Computed values

Calculations on an O atom (bonded to 1 In and 2 Ga; 3.29 Å from the defect) at an O vacancy holding one H (charge +1; as H on metal; the missing O was bonded to 2 In and 1 Ga; nearest metals Ga at 1.9 Å, In at 2.0 Å, In at 2.4 Å, Ga at 3.3 Å and Zn at 3.4 Å) in amorphous InGaZnO4 (cooled at 3 K/ps) with LAK on r2SCAN geometries (remark: such values missed their lab check; a learned potential made the glass) yield a quadrupole coupling C_Q of ¹⁷O of 5.63 MHz.